## tetragonal Al2 Cu1 Mo1 (P4/mmm, #123)
PET-OMat-S (machine-learned potential) results
bulk modulus K: 139 GPa